Calculated properties

ZnFeSb in P4/nmm, #129, with the lattice vectors of CuFeSb by optB86b-vdW → magnetization M 0.73 Bohr magnetons per atom
RbCs₂Bi in Fm-3m, #225 by PBEsol → elastic stiffness constant C11 10.02 GPa, elastic stiffness constant C12 9.81 GPa, elastic stiffness constant C44 10.00 GPa
GeHgSe2 in R3m by LDA → average volume per atom 24.5 Å^3/atom
MgAgPdAu in Pmmm, #47 by PET-OMAD-S (machine-learned potential) → ΔH_f -0.44 eV per atom
NiAgSn₈ in C222, #21 by r²SCAN (remark: without LO-TO splitting) → highest phonon wavenumber at q = 0 (without LO–TO splitting) 170 cm⁻¹
Ca₂PtNiN in P4/mmm, #123 by r²SCAN → density of states within about 0.4 eV of the Fermi energy 0.360 states/eV per atom
Pb₂HfSnO₆ in R3, #146 by MACE-MPA-0 (machine-learned potential) (remark: doubtful: it relaxed to a cell whose proportions differ from the given one's by over 8%) → ΔH_f -2.14 eV per atom
WTlOBr₄ in C2/m, #12 by rVV10 → bulk modulus K 33 GPa
In₂GeS in R-3m, #166 by r²SCAN (remark: without LO-TO splitting) → highest phonon wavenumber at q = 0 (without LO–TO splitting) 175 cm⁻¹
GaAl₂As₃ in I-4m2, #119, biaxially strained by -1.2% in the (110) plane by HSE12 → computed energy gap 2.18 eV
YNi₄In in F-43m, #216 by SevenNet-0 (machine-learned potential) (remark: without LO-TO splitting) → highest phonon wavenumber at q = 0 (without LO–TO splitting) 269 cm⁻¹
BaRhZn2 in R-3m by r2SCAN+SOC → ΔH_f -0.37 eV per atom
MgPtO3 in R3c by r2SCAN+D3(BJ) → ΔH_f -1.60 eV per atom
Rb2LiScCl6 in Fm-3m by GW (G₀W₀@r2SCAN) → computed energy gap 7.24 eV
Pb2C in I-4m2 by PET-OMat-S (machine-learned potential) → average volume per atom 25.7 Å^3/atom
BaSrSe₂O₆ in R-3, #148 by LDA → ΔH_f -1.96 eV per atom
Ti7MnGe4 in C2/m, -0.8% biaxial strain in the (001) plane by PBEsol (remark: without LO-TO splitting) → highest phonon wavenumber at q = 0 (without LO–TO splitting) 368 cm⁻¹
BiSb3Se4Te2 in Cm by r2SCAN+rVV10 → min. optical phonon freq. at Γ (imag. as negative) 39.34 cm⁻¹
SiGe in R-3m, #166, biaxially strained by -1.5% in the (0001) plane by GFN1-xTB (tight binding) → strain-induced change in total energy 5.597 meV per atom, mean in-plane normal stress in the tension-positive convention -2.646 GPa
WFe2Ni in I4/mmm by OFR2 → density of states within about 0.2 eV of the Fermi energy 0.853 states/eV per atom, mean Fermi velocity ⟨v_F⟩ 3.313 10⁵ m/s, spin polarisation of the electronic states near the Fermi level -43.07 %, highest spin moment of any atom 1.691 μ_B
4H-SiC, biaxially strained by -0.5% in the (11-20) plane by mBJ → computed smallest direct gap 4.349 eV [expt.: unstrained SiC (cubic, F-43m): smallest direct gap = 6.0 eV (300 K)]
Si₇Ge in I-42m, #121 by r²SCAN → min. optical phonon freq. at Γ (imag. as negative) 138.9 cm⁻¹, κ_l,avg (300 K) 61.62 W/m-K, in-plane (⊥ c) lattice thermal conductivity at 300 K 63.22 W/m-K, lattice thermal conductivity in the c direction at 300 K 58.43 W/m-K, average κ_L at 300 K (isotopically pure) 68.10 W/m-K
Sn₂Ge₇Si in Cm, #8 by MACE-MPA-0 (machine-learned potential) → average volume per atom 25.1 Å^3/atom
CdAl₄As₄Te in R3m, #160 by PET-OMAD-S (machine-learned potential) → elastic stiffness constant C44 20.88 GPa, VRH Poisson's ratio 0.304, polycrystalline P-wave velocity 4.721 km s⁻¹, shear sound speed (polycrystalline) 2.503 km s⁻¹, Debye temperature from elastic constants 285.8 K